- Ge1 Ni2 Sb1 in Pmmn, No. 59: DFT-r2SCAN shear modulus G 53 GPa, Young's modulus 142 GPa
- Gd1 In7 S1 Se19 in P2_1, No. 4: r2SCAN+rVV10 shear modulus G 7 GPa, Young's modulus 19 GPa
- CoZr4(AsO4)6 in Pc: r2SCAN+U shear modulus G 34 GPa, Young's modulus 79 GPa
- Co2 Ni5 O14 Sr1 in P-1, No. 2: r2SCAN+U shear modulus G 43 GPa, Young's modulus 108 GPa
- Ag1 Te2 Tm6 in P-62m, No. 189: DFT-PBEsol shear modulus G 38 GPa, Young's modulus 96 GPa
- Al1 Be1 O4 V1 in Pnma, No. 62: DFT-r2SCAN shear modulus G 132 GPa, Young's modulus 331 GPa
- Si1 V1 Zr1 in P4/nmm, No. 129: DFT-PBEsol shear modulus G 57 GPa, Young's modulus 152 GPa
- Al1 Au1 Ca1 F10 in P3, No. 143: r2SCAN+rVV10 shear modulus G 4 GPa, Young's modulus 10 GPa
- spinel CdCr2O4: DFT-r2SCAN shear modulus G 56 GPa, Young's modulus 152 GPa
- Ga3Si4S3 in P-3m1: r2SCAN+rVV10 shear modulus G 29 GPa, Young's modulus 72 GPa
- Cs2 O2 in Immm, No. 71: r2SCAN+rVV10 shear modulus G 6 GPa, Young's modulus 18 GPa
- RuGe in Pm-3m: DFT-r2SCAN shear modulus G 75.1 GPa, Young's modulus 204 GPa